Computed values

β-Si3N4(0001) with 6.0 NH2 and 6.0 NH per nm², Cl atom (in BClH3N2; bonded to B; accepting an H bond from N) of the adsorbed product of the step N-BCl2* + N2H4 → N-BCl(NHNH2)* + HCl (earlier: BCl3 binds at N-H and loses Cl as HCl), coverage 0.67 per nm²; r2SCAN+rVV10 (remark: the product may have lower forms); d(Cl–B) 1.81 Å; length of the hydrogen bond accepted from nitrogen, measured between H and the acceptor 2.53 Å; height above the topmost non-hydrogen atom of the adsorbate-free surface 2.1 Å